{"formula": "ZrNi2Ir", "sg": "P4/mmm, no. 123", "xc": "DFT-r2SCAN", "ε1 at 633 nm": 21, "ε2 at 633 nm": 36}